Task: estimate the rev-vdW-DF2//r²SCAN+rVV10 result for the reaction PH2C(CH3)3(g) → PHC(CH3)3* + H* (dissociative adsorption; PHC(CH3)3 goes to the Al atom and H to the Sb atom) at two bonded surface atoms (bare Al and bare Sb) on bare AlSb(110) surface (1.61 nm² supercell) (remark: not checked against measurements).
Answer: reactant adsorption energy (negative if bound) -1.20 eV and product energy referenced to the separated reactants -0.32 eV

Task: estimate the RPBE//r²SCAN+rVV10 result for the etch step (*O)2SiF2 + ClF3(g) → (*O)SiF3 + *OClF2 (ClF3 breaking the Si-O back bond) on a-SiO2 with F at an areal density of 4.1 × 10¹⁴ cm⁻² (Si site with initial bond lengths Si-F 1.56, 1.58 Å and Si-O 1.60, 1.61 Å, breaking the 1.61 Å bond, 1.45 nm² cell) (remark: not checked against measurements; one patch of a glass that a learned potential made; one site of one small amorphous model; the surface is metastable, as it has a lower form).
Answer: E_ads of the reactant (negative if bound) 0.46 eV and relative energy of the product (separated reactants = 0) 0.41 eV

Task: estimate the rev-vdW-DF2//r²SCAN+rVV10 result for the etch step Cl2(g) → Cl (on a further Si) + Cl (on a further Si and its neighbour Si), with the surface's Si-Si parted (the first reaction of Cl2 near the C-Si dimer bond of (*Si)2(*SiCl)CCl; C in place of the reacting Si atom) on chlorine-passivated Si(100)-2×1 surface with one chlorine atom on each dimer atom (cell area 1.18 nm²) (remark: not checked against measurements).
Answer: E_ads of the reactant (negative if bound) -0.18 eV and relative energy of the product (separated reactants = 0) -1.38 eV

Q: What does HSE06-D3(BJ)//r²SCAN+rVV10 give for the etch step (*Ge)2(*GeBr)GeBr + HCl(g) → (*Ge)2GeBrCl + *GeHBr (HCl breaking the Ge-Ge dimer bond) on Ge(100)-(2×1), with one Br on each dimer atom (1.28 nm² cell) (remark: not checked against measurements)?
A: The E_ads of the reactant (negative if bound) is -0.20 eV and the relative energy of the product (separated reactants = 0) is 0.50 eV.

Task: estimate the r²SCAN+rVV10 result for the reaction SiH4(g) → SiH3* + H* (dissociative adsorption; SiH3 goes to the P atom and H to the In atom) at two top atoms that face each other across a trough (bare In and bare P) on clean (110) surface of InP (cell area 1.47 nm²) (remark: not checked against measurements).
Answer: E_ads before reaction (negative = bound) -0.36 eV and final-state energy referenced to the separated reactants -0.34 eV

Task: estimate the HSE06-D3(BJ)//r²SCAN+rVV10 result for the reaction O-H* + SiMe2(OMe)2 → O-SiMe2(OMe)* + MeOH (first ligand exchange) on hydroxylated α-Al2O3(0001), with 15.3 bridging OH per nm² (1.37 nm² cell) (remark: not checked against measurements).
Answer: E_ads before reaction (negative = bound) -0.90 eV, net energy change from isolated reactants to isolated products -0.27 eV, energy of reaction ΔEr at the most favourable site studied (reactants and products both separated) -0.40 eV, reaction energy ΔE from non-interacting reactants to adsorbed products, desorption not included -0.96 eV and energy cost of releasing the product molecule from the surface into the gas phase 0.69 eV

Task: estimate the HSE06-D3(BJ)//r²SCAN+rVV10 result for the reaction AlCH3(g) + H* → AlH(CH3)* (insertion in a surface bond) at a surface N atom on H-covered AlN(000-1) (3/4 of top-layer atoms capped by H, 1.00 nm² supercell) (remark: not checked against measurements).
Answer: E_ads before reaction (negative = bound) -1.76 eV and final-state energy referenced to the separated reactants -3.01 eV

Q: What does RPBE//r²SCAN+rVV10 give for the reaction O-H* + SiH3(NiPr2) → O-SiH3* + HNiPr2 (first ligand exchange) on Si0.5Ge0.5(100) with OH-terminated Si and H-terminated Ge on every dimer, on alternate sides of the row (1.22 nm² supercell) (remark: not checked against measurements; one random arrangement of the alloy)?
A: The reactant adsorption energy (negative if bound) is 0.38 eV, the E(separated products) − E(separated reactants) is -0.70 eV, the product-complex energy relative to the separated reactants (products adsorbed, not yet desorbed) is -0.32 eV and the E_des (product) is -0.38 eV.

Q: What does ωB97M-V//r²SCAN+rVV10 give for the reaction H2(g) + Cl* → H* + HCl(g) (exchange with a surface group; the molecule's H atom bonds to the surface group's Cl atom, and the rest of the molecule stays on the surface) at a surface Al atom on otherwise clean (110)-oriented AlAs surface (adjacent As-H group, surface supercell of 1.36 nm²) (remark: not checked against measurements)?
A: The reactant adsorption energy (negative if bound) is -0.19 eV and the E(separated products) − E(separated reactants) is 1.55 eV.

Task: estimate the ωB97M-V//r²SCAN+rVV10 result for the ligand transfer F* + In(CH3)3 → CH3* + InF(CH3)2, which hands CH3 to a top Hf atom (originally bonded to 5 F and 3 O) on fluorinated (-111) facet of m-HfO2 carrying 18.3 F per square nanometre (1.31 nm² supercell) (remark: not checked against measurements; the starting site has a lower form; the surface is metastable, as it has a lower form).
Answer: reactant adsorption energy before reaction (negative means binding) -0.66 eV, energy of reaction between the separated reactants and the separated products 1.04 eV, final-state energy before desorption, relative to the separated reactants -0.87 eV and reaction energy of the product desorption step 1.91 eV

Task: estimate the r²SCAN+rVV10 result for the ligand transfer F* + SOCl2 → Cl* + SOFCl, which hands Cl to a top Hf atom (originally bonded to 6 F) on amorphous-phase HfF4 (1.39 nm² supercell) (remark: not checked against measurements; one site of one small amorphous model).
Answer: reactant adsorption energy before reaction (negative means binding) -0.95 eV, energy of reaction between the separated reactants and the separated products 0.13 eV, final-state energy before desorption, relative to the separated reactants -0.35 eV and reaction energy of the product desorption step 0.48 eV

Task: estimate the r²SCAN+rVV10 result for the etch step *GaCl + HCl(g) → *GaCl-Cl + H (on 1 N), where Cl is shared with Ga and Ga (HCl splitting its H-Cl bond) on GaN(0001) with 3 Cl per 4 outermost Ga atoms (bonded neighbors of one Ga in the initial state: N (1.94 Å), N (1.95 Å), N (1.97 Å), Cl (2.17 Å), lateral cell area 1.05 nm²) (remark: not checked against measurements; the polar slab has an unscreened field).
Answer: reactant adsorption energy before reaction (negative means binding) -0.20 eV and energy of reaction, separated reactants to product 0.77 eV